Computed values

Ta3Mo in Immm, No. 71, neutral vacancy on the Ta sublattice (site 2 of 2), 36-atom cell, Ta-rich / DFT-PBEsol / defect formation enthalpy ΔH_f 3.55 eV
Tl2CO3 (thallium carbonate) in C2/m, No. 12, neutral vacancy on the Tl sublattice (4-fold site), 36-atom cell, from the pure elements / WC (remark: doubtful: it includes the strain energy of another functional's geometry) / defect formation enthalpy ΔH_f 2.37 eV
Pd7Te in Fm-3m, No. 225, neutral vacancy on the Te sublattice, 32-atom cell, Te-rich / optB86b-vdW (remark: doubtful: it includes the strain energy of another functional's geometry) / defect formation enthalpy ΔH_f 2.11 eV
IrAsTe in Pmn21, neutral Ir vacancy, 24-atom cell, from the pure elements / rSCAN (remark: doubtful: it includes the strain energy of another functional's geometry) / defect formation enthalpy ΔH_f 3.32 eV
Au5In in P2/m, No. 10, neutral antisite In on the Au sublattice (site 2 of 3), 36-atom cell, Au-rich / DFT (LDA) (remark: doubtful: it includes the strain energy of another functional's geometry) / defect formation enthalpy ΔH_f -0.16 eV
Tl2ZnSiTe4 in I-42m, No. 121, neutral vacancy on the Tl sublattice, 32-atom cell, from the pure elements / r2SCAN+SOC / defect formation enthalpy ΔH_f 1.08 eV
SrHfZr2N4 in R3m, No. 160, neutral vacancy on the Sr sublattice, 32-atom cell, from the pure elements / OFR2 (remark: doubtful: it includes the strain energy of another functional's geometry) / defect formation enthalpy ΔH_f 1.26 eV
Zn2SeTe in Pmm2, neutral Se vacancy (site 2 of 2), 24-atom cell, from the pure elements / MACE-MPA-0 (machine-learned potential) / defect formation enthalpy ΔH_f 3.36 eV
Mg2La3Pt2AuIn in Amm2, No. 38, neutral interstitial La, 36-atom cell, from the pure elements / MS-PBEl (remark: doubtful: it includes the strain energy of another functional's geometry) / defect formation enthalpy ΔH_f 2.94 eV
HfW2TiO8 in Imm2, neutral W vacancy (site 1 of 2), 36-atom cell, from the pure elements / DFT-HSE06 (remark: doubtful: it includes the strain energy of another functional's geometry) / defect formation enthalpy ΔH_f -0.80 eV
LaRh2NiGa4 in R-3m, No. 166, neutral vacancy on the Ga sublattice (13-fold site), 32-atom cell, from the pure elements / DFT-r2SCAN (remark: doubtful) / defect formation enthalpy ΔH_f 1.70 eV
Sc5SbTe4 in I4/m, No. 87, neutral vacancy on the Sc sublattice (next to 2 Sb and 4 Te), 30-atom cell, from the pure elements / PET-MAD-S 1.6 (machine-learned potential) / defect formation enthalpy ΔH_f 0.77 eV
Mo2C in Pnnm, neutral O interstitial, 24-atom cell, Mo-rich / DFT-r2SCAN / defect formation enthalpy ΔH_f -0.61 eV
Y8Sb3PTe4 in R-3m, No. 166, neutral antisite Sb on the Y sublattice (next to 3 Sb and 3 Te), 32-atom cell, from the pure elements / r2SCAN+D3(BJ)+SOC (remark: doubtful: it includes the strain energy of another functional's geometry) / defect formation enthalpy ΔH_f 3.67 eV
Ge3Si6C in Imm2, No. 44, neutral antisite Si on the Ge sublattice (site 1 of 3), 50-atom cell, from the pure elements / r2SCAN+D3(BJ)-ATM / defect formation enthalpy ΔH_f -0.09 eV
AsTe2 in P21, No. 4, neutral vacancy on the Te sublattice (site 1 of 4), 36-atom cell, As-rich / HSE06+D3(BJ) (remark: doubtful: it includes the strain energy of another functional's geometry) / defect formation enthalpy ΔH_f 1.59 eV
Al6NP4As in Pm, No. 6, neutral antisite P on the As sublattice, 48-atom cell, from the pure elements / revTPSS (remark: doubtful: it includes the strain energy of another functional's geometry) / defect formation enthalpy ΔH_f -0.46 eV
RbK3Au2P2 in Pm, neutral Au-on-Rb antisite, 32-atom cell, from the pure elements / PET-OMat-S (machine-learned potential) / defect formation enthalpy ΔH_f 0.25 eV
BaFeAl3 in Pm-3m, No. 221, neutral C in an interstitial position, 35-atom cell, from the pure elements / DFT-r2SCAN / defect formation enthalpy ΔH_f 1.36 eV
Hf3Zr4VN8 in R-3m, No. 166, neutral vacancy on the Zr sublattice (site 2 of 2), 32-atom cell, from the pure elements / MACE-MPA-0 (machine-learned potential) / defect formation enthalpy ΔH_f 1.93 eV
AgSn2TeSe3 in R-3m, No. 166, neutral Ar in an interstitial position, 28-atom cell, from the pure elements / OFR2 (remark: doubtful: it includes the strain energy of another functional's geometry) / defect formation enthalpy ΔH_f 0.55 eV
HfPdSn in P63mc, No. 186, neutral H in an interstitial position, 36-atom cell, from the pure elements / DFT-HSE06 (remark: doubtful: it includes the strain energy of another functional's geometry) / defect formation enthalpy ΔH_f 0.82 eV
CsAgZrF6 in P312, neutral Cs vacancy, 54-atom cell, from the pure elements / r2SCAN+D3(BJ)-ATM / defect formation enthalpy ΔH_f 5.97 eV
WRh3 in C2/m, No. 12, neutral vacancy on the Rh sublattice (site 2 of 3), 32-atom cell, Rh-rich / DFT-r2SCAN / defect formation enthalpy ΔH_f 2.82 eV